Calculated properties

the reaction RuCl2(CO)3* + Zn* → RuCl(CO)3* + ZnCl* on Ru(0001) by r2SCAN+rVV10//rev-vdW-DF2 (remark: the same calculation in rev-vdW-DF2 missed its lab check; only an estimate, as no saddle converged) -> barrier height from the separately adsorbed reactants 0.41 eV
the reaction Mo(CH2CHCHCH2)* + O* → Mo(CH2CHCCH2)* + OH* on Mo(110) by r2SCAN+rVV10//rev-vdW-DF2 (remark: the same calculation in rev-vdW-DF2 missed its lab check) -> barrier height from the separately adsorbed reactants 1.88 eV